[ωB97M-V//r2SCAN+rVV10] β-ZrF4(100), reaction Zr(acac)* + 3 F* → Zr vacancy + ZrF3(acac)(g) at a top Zr atom (originally bonded to 6 F), 1.54 nm² cell (remark: not checked against measurements): desorption energy of the etch product = 4.38 eV
[rev-vdW-DF2//r2SCAN+rVV10] fluorinated α-Al₂O₃(0001) with 15.3 F/nm², reaction Al(OH)* + 2 F* → Al vacancy + AlF2(OH)(g) at a top Al atom (originally bonded to 3 O and 3 F), 1.37 nm^2 surface supercell (remark: not checked against measurements): desorption energy of the etch product = 4.18 eV